When the reaction Cu(dmap)2* → Cu(dmap)* + dmap* on Al-terminated θ-CuAl2(001) precovered with 5.5 C2H5 per nm² (1.83 nm² cell, dmap: 1-dimethylamino-2-propoxide) is calculated with harmonic transition-state theory on rev-vdW-DF2 (remark: this method missed its lab check on clean surfaces' barriers; the surface itself rearranges; the layer rearranges into a higher form than its reference, and a lower one may exist; an adsorbed state may be short-lived; it may split as it lands; may be too fast, as any rise to the separated fragments isn't counted), the base-10 logarithm of the forward reaction rate constant in s⁻¹ at 200 °C is 6.5, the base-10 logarithm of the forward reaction rate constant in s⁻¹ at 300 °C is 7.5 and the base-10 logarithm of the forward reaction rate constant in s⁻¹ at 400 °C is 8.2.
We ran RPBE on r²SCAN geometries on Re at the Co position (Re(Co)) in CoSi2 in Fm-3m, no. 225 (remark: not checked against measurements) and found that its solution energy of Re relative to bulk Re and bulk Co is 2.25 eV.
When an O atom (bonded to 3 In at 2.05 to 2.16 Å) in amorphous In-Zn oxide (In:Zn = 2:1) (defect-free, quenched sample 8) is calculated with r2SCAN (remark: such values missed their lab check; a learned potential made the glass), the C_Q(¹⁷O) is 6.03 MHz and the EFG asymmetry parameter η is 0.23.
We ran DD-r²SCAN on Cu at the Zr position (Cu(Zr)) in baddeleyite (ZrO2) (net spin 3 μB at charge +2 and 2 μB at charge +1) (remark: the same atoms are lower as another defect; the spin is unsure; the host itself traps this carrier about as well) and found that its (2+/+) thermodynamic transition level above the valence band edge is 0.70 eV and its (2+/+) thermodynamic transition level below the conduction band edge is 5.31 eV.
We ran HISS on F at an interstitial site (F(i)) in cubic In2O3 (net spin 2 μB at charge +1 and 1 μB at charge 0) (remark: the same atoms are lower as another defect; the host itself traps this carrier about as well; this method missed its lab check) and found that its (+/0) thermodynamic transition level above the valence band edge is 0.62 eV and its (+/0) thermodynamic transition level below the conduction band edge is 2.93 eV.
When Cd at the Nb position (Cd(Nb)) in ferroelectric LiNbO3 in R3c, no. 161 is calculated with DD-RSH-CAM (remark: an unsure finite-size correction; a charge may not be stable), the (3−/5−) thermodynamic transition level above the valence band edge is 5.65 eV and the (3−/5−) thermodynamic transition level below the conduction band edge is 0.54 eV.
We ran r2SCAN on an O atom (bonded to 1 In and 3 Zn; 3.69 Å from the defect) at an O vacancy holding two H (charge 0; as two H on metals; the missing O was bonded to 1 Ga and 3 Zn; nearest metals Ga at 1.6 Å, Zn at 2.1 Å, Zn at 2.2 Å, Zn at 2.7 Å and Zn at 3.4 Å) in amorphous In-Ga-Zn oxide (In:Ga:Zn = 1:3:6) (remark: not checked against measurements; a learned potential made the glass; with the core hole its sign may differ) and found that its O 1s binding energy shift without final-state effects, relative to the O average in the defect-free film is -0.30 eV and its initial-state O 1s core-level shift (CLS) from the same atom's binding energy in the pristine structure is -0.04 eV.
We ran HSE06 on a near-interface O vacancy in a-SiO2/β-Ga2O3(010) (1.5 Å into the amorphous SiO2 from interface 1, at a site bonded to 2 Si, Fermi level at the VBM of β-Ga2O3, against O2 molecules) (remark: one site in one model; not checked against measurements) and found that its ΔH_f (q = 0) is 5.36 eV.
We ran harmonic transition-state theory on optB88-vdW//rev-vdW-DF2 on the reaction SiFI2* → SiI2* + F* on Ni/Si-terminated NiSi(010) (axes b < a < c) (remark: the same calculation in rev-vdW-DF2 missed its lab check on barriers; further bonds break past the saddle) and found that its base-10 logarithm of the forward reaction rate constant in s⁻¹ at 200 °C is 7.5, its base-10 logarithm of the forward reaction rate constant in s⁻¹ at 300 °C is 8.4, its base-10 logarithm of the forward reaction rate constant in s⁻¹ at 400 °C is 9.0 and its log₁₀(k_−1/s⁻¹), reverse step, per site with θ = 1 for each reacting adsorbate, T = 300 °C is 2.5.
We ran HSE06 ΔSCF on r²SCAN+rVV10 geometries on a surface Hf atom (bonded to 5 O, and to C of the adsorbate; 1.6 Å below the adsorbate-free surface's top heavy atom) beside intact adsorbed C2H2 on hydroxylated m-HfO2(-111) slab with 2.3 singly coordinated and 2.3 bridge-bonded OH groups per nm² of surface (coverage 0.76 per nm²) (remark: its lab check passed, but had no case like this; its calibration, in a metal, may not carry over; a bond of the surface opens; less sure for a transition metal in a compound) and found that its BE(Hf 4f7/2) relative to E_vac of the surface prior to adsorption (single-line experimental calibration) is 21.08 eV.
We ran DD-PBE0 on HSE06 geometries on Ti at the Mg position (Ti(Mg)) in periclase (MgO) (charge +1, spin 1/2, about D4h symmetry, nucleus: O with 6 Mg at 2.08 to 2.11 Å, 4.7 Å from the atom with the most spin, mean of 8 alike) and found that its isotropic hyperfine interaction with the oxygen-17 nucleus is -0.37 MHz, its ¹⁷O anisotropic HFCC A_aniso (A∥ = A_iso + 2A_aniso) is -0.17 MHz, its ¹⁷O NQCC is -0.04 MHz and its spin density integrated over the atom's Voronoi cell is 0.000 electrons.
We ran harmonic transition-state theory on RPBE//rev-vdW-DF2 on the reaction Si2H6* → SiH3SiH2* + H* on Si-terminated tetragonal MoSi2(112) precovered with 9.7 CO per nm² (1.24 nm² cell) (remark: the layer has a lower arrangement that the search missed; the surface itself rearranges; the layer rearranges into a higher form than its reference, and a lower one may exist; may include a further rebuilding of the surface; a lower path may have been missed; any barrier to entering the layer is left out) and found that its common logarithm of the reaction probability per surface collision from the gas phase at 300 °C, layer blocking not included is -30.1.